Calculated properties

| Crystal | Method | Result |
|---|---|---|
| oxygen on a monolayer of Co on Cu on Ni(111) at +7% strain | PET-MAD (a learned potential) | E_ad of O at 1/4 ML coverage -4.96 eV; energy of adsorption of additional oxygen from 1/4 up to 1/2 monolayer coverage -4.21 eV; E_ads(O) from 1/2 to 1 ML -3.31 eV; ω_⊥ of adsorbed O at θ = 1/4 ML 478 cm-1 |
| O/Mo(1 ML)/Pt(111) (ε = +3%) | HSE06 (our DFT code) | E_ad of O at 1/4 ML coverage -4.52 eV; energy of adsorption of additional oxygen from 1/4 up to 1/2 monolayer coverage -4.53 eV; Δφ(θ = 1/4 ML) -0.29 eV |
| O/Re(1 ML)/W(110) (ε = -1.05%) | the mean of r²SCAN and BEEF-vdW | E_ad of O at 1/4 ML coverage -3.37 eV; energy of adsorption of additional oxygen from 1/4 up to 1/2 monolayer coverage -3.17 eV; E_ads(O) from 1/2 to 1 ML -2.61 eV; Δφ(θ = 1/4 ML) 0.21 eV; ω_⊥ of adsorbed O at θ = 1/4 ML 515 cm-1; layer inversion energy for the two outermost layers under adsorbed oxygen -0.12 eV atom⁻¹ |
| O/Re(1 ML)/Pt/Au(111) (ε = +4%) | r²SCAN (VASP, free layers: 2, k points: 12, layers: 4) | E_ad of O at 1/4 ML coverage -4.49 eV; energy of adsorption of additional oxygen from 1/4 up to 1/2 monolayer coverage -3.66 eV; E_ads(O) from 1/2 to 1 ML -2.48 eV; ω_⊥ of adsorbed O at θ = 1/4 ML 386 cm-1 |
| O on Ru(0001) under -2.5% strain | r²SCAN (our DFT code) | E_ad of O at 1/4 ML coverage -2.91 eV; energy of adsorption of additional oxygen from 1/4 up to 1/2 monolayer coverage -2.31 eV; E_ads(O) from 1/2 to 1 ML -1.60 eV; Δφ(θ = 1/4 ML) 0.32 eV |
| O/Ti(0001) | RPA (GPAW) | E_ad of O at 1/4 ML coverage -5.99 eV; energy of adsorption of additional oxygen from 1/4 up to 1/2 monolayer coverage -5.68 eV; E_ads(O) from 1/2 to 1 ML -5.07 eV |
| O/Al(1 ML)/Ti/Al(111) system subjected to +1% strain | PET-MAD (a learned potential) | E_ad of O at 1/4 ML coverage -5.32 eV; energy of adsorption of additional oxygen from 1/4 up to 1/2 monolayer coverage -5.50 eV; E_ads(O) from 1/2 to 1 ML -6.24 eV; ω_⊥ of adsorbed O at θ = 1/4 ML 350 cm-1 |
| O on Ag(111) under -1% strain | BEEF-vdW (Quantum ESPRESSO) | E_ad of O at 1/4 ML coverage -0.189 eV; Δφ(θ = 1/4 ML) 1.21 eV |
| O/Pt(1 ML)/Ru/Pt(111) system subjected to -1.3% strain | PET-MAD (a learned potential) | E_ad of O at 1/4 ML coverage -1.68 eV; energy of adsorption of additional oxygen from 1/4 up to 1/2 monolayer coverage -1.02 eV; E_ads(O) from 1/2 to 1 ML 0.0105 eV; ω_⊥ of adsorbed O at θ = 1/4 ML 421 cm-1 |
| O/Pt(111) | r²SCAN (our DFT code, four layers) | E_ad of O at 1/4 ML coverage -1.22 eV; energy of adsorption of additional oxygen from 1/4 up to 1/2 monolayer coverage -0.682 eV; Δφ(θ = 1/4 ML) 0.09 eV; ω_⊥ of adsorbed O at θ = 1/4 ML 471 cm-1 |
| O on the V(110)-supported Rh monolayer with an interlayer of Tc | PET-MAD (a learned potential) | E_ad of O at 1/4 ML coverage -3.64 eV; energy of adsorption of additional oxygen from 1/4 up to 1/2 monolayer coverage -1.97 eV; E_ads(O) from 1/2 to 1 ML -1.23 eV; ω_⊥ of adsorbed O at θ = 1/4 ML 440 cm-1 |
| oxygen on a monolayer of Pt on Ta(110) | PET-MAD (a learned potential) | E_ad of O at 1/4 ML coverage -1.41 eV; energy of adsorption of additional oxygen from 1/4 up to 1/2 monolayer coverage -0.963 eV; E_ads(O) from 1/2 to 1 ML 0.069 eV; ω_⊥ of adsorbed O at θ = 1/4 ML 375 cm-1 |